[DFT (LDA)] Cd2HgZn3Se6 (P3m1), neutral O interstitial, 36-atom cell, from the pure elements (remark: doubtful: it includes the strain energy of another functional's geometry): formation energy = -0.50 eV
[DFT-HSE06] Sc6IrO12 (#148): computed max. energy gap near E_F = 2.784 eV, computed E_gap (HOMO-LUMO) = 2.065 eV
[DFT-PBEsol] AuGaTe2 (#122): arithmetic mean of the Voigt and Reuss shear moduli = 20.58 GPa, Young's modulus (Voigt–Reuss–Hill average) = 54.89 GPa, elastic stiffness c11 = 72.97 GPa, elastic stiffness c12 = 47.13 GPa, elastic stiffness c13 = 46.33 GPa, elastic stiffness c33 = 69.91 GPa
[PET-OMAD-S (machine-learned potential)] Ba3As2Sb (P-62m): bulk modulus B = 31 GPa
[DFT-r2SCAN] Ag2Al (#129): length of lattice vector a = 2.857 Å, lattice parameter c = 12.33 Å, density = 8.006 g/cm³, mean nearest-neighbour distance = 2.831 Å, shortest nearest-neighbor distance = 2.818 Å [expt.: Ag2Al (Mg type (hP2), P63/mmc): density 8.12 g/cm³]
[DFT-r2SCAN] TaRu2RhAl2 (P4mm), neutral Rh vacancy (site 1 of 2), 48-atom cell, from the pure elements: formation energy = 2.85 eV
[DFT-PBEsol] RhNi3 (#221), (111) surface, 4.1 Å thick film: net magnetic moment μ = 0.80 μB/atom
[TM] Ca4RhAg3 (R-3m): computed band gap = 0.00 eV
[rVV10] MoSn4S10 (#12), isolated sheet, N = 2 layers: DOS within ~0.2 eV of E_F = 0.279 states/eV per atom, spin polarization near E_F = 5.94 %, highest spin moment of any atom = 0.457 Bohr magnetons
[rSCAN] LiAuH2 (#166): computed lowest direct band-gap energy E_dir = 0.984 eV
[DFT-r2SCAN] LiSnAs (#166), (10-11) surface, 10.8 Å thick film (remark: doubtful: it includes the strain energy of another functional's geometry): surface energy γ = 0.33 J/m^2
[DFT-HSE06] Y8Si3PTe4 (#166), Si_i^{×}, 32-atom supercell: DOS within ~0.4 eV of E_F = 0.212 states/eV per atom
[DFT-HSE06] LaPTe, (010) surface slab, approximately 8 Å thick, indexed in the ordered unit cell, with S on the outermost Te sites: electron affinity = 3.70 eV
[SOGGA] Ta3WMo2 (#123): computed band gap = 0.00 eV
[DFT-r2SCAN] Sn2Si4CGe5 (#146): DOS within ~0.4 eV of E_F = 0.098 states/eV per atom
[SevenNet-0 (machine-learned potential)] MgPt5P (P4/mmm), Ag substituting for Mg, 1 in 4: energy of substitution = 2.69 eV
[DFT-r2SCAN] Cu6BiSbTe8 (#38): average volume per atom = 28.2 Å³ per atom
[DFT-PBEsol] Nb2In5 (#127): elastic stiffness c33 = 234.9 GPa, elastic stiffness c44 = 60.60 GPa, Poisson's ratio (Voigt–Reuss–Hill average) = 0.247, isotropic aggregate V_P = 4.686 km s⁻¹, isotropic aggregate V_S = 2.718 km s⁻¹, elastic-constant Debye temperature T_D = 325.0 K
[DFT-r2SCAN] Sn4GeSi7 (#8), V_Si^{×} (site 2 of 7), 36-atom supercell (remark: doubtful: a label or description may not fit the structure that was computed): average outward displacement of the defect's nearest neighbors = -0.484 Å
[DFT-r2SCAN] Y2SnC (P63/mmc), (11-20) surface, 3.6 Å film: surface energy γ = 1.00 J/m^2
[DFT-r2SCAN] Y3Ir2Pd (#65), Co_Ir, Co doping level: 25% (remark: doubtful): total spin magnetic moment of the cell = 1.448 Bohr magnetons, highest spin moment of any atom = 1.638 Bohr magnetons
[DFT-PBEsol] Cs2BaCd2O4 (#12), (010) surface, 5.9 Å thick film: valence band maximum below the vacuum level = 3.71 eV
[PET-MAD-S 1.6 (machine-learned potential)] TaV4Mo5 (#123): lowest Γ-point phonon frequency excluding acoustic modes (imaginary reported as negative) = 46.70 cm^-1
[DFT-PBEsol] Y2CrAgC (#123): DOS within ~0.4 eV of E_F = 0.581 states/eV per atom, spin polarization near E_F = -15.99 %, highest spin moment of any atom = 1.953 Bohr magnetons